According to TASK, ordered ZnSe0.75Te0.25 (P3m1, No. 156) has a computed bandgap energy of 1.92 eV. According to DD-RSH-CAM, MgSc2Se2Te2 (P1, No. 1) (on the lattice of MgGa2Se2Te2) has a computed bandgap energy of 2.38 eV.